First-principles data

The model's 4 Al atoms bonded to three N and one O in the Al0.25Ga0.75N in a stack of Al2O3 on (0001)-oriented Al0.25Ga0.75N was studied in PBEsol on HSE06 geometries (remark: atoms' shifts narrowly missed their lab check; one small model of the interface; the glass has partly ordered; the frozen core made Al's shifts 12% off in test molecules), where its mean initial-state Al 2p binding-energy shift (relative to the mean line inside the Al0.25Ga0.75N) equals 0.08 eV, its lowest initial-state Al 2p binding-energy shift (relative to the mean line inside the Al0.25Ga0.75N) equals -0.13 eV and its highest initial-state Al 2p binding-energy shift (relative to the mean line inside the Al0.25Ga0.75N) equals 0.18 eV.

The etch step (*O)2SiF(OH) + HF(g) + H2O(g) → (*O)SiF2(OH) + *OH + H2O(g) (HF breaking the Si-O back bond, with H2O as the proton's relay) on a-SiO2 with 4.1 OH/nm² (initial Si site coordination: 1 F at 1.59 Å + 3 O at 1.59/1.61/1.63 Å, A_cell = 1.45 nm²) was studied in r2SCAN+rVV10 (remark: not checked against measurements; a better way to the gas may need less; one patch of a glass that a learned potential made; one site of one small amorphous model; the reference surface relaxed to a lower form; the surface is metastable, as it has a lower form), where its desorption energy of the gaseous product equals 0.72 eV.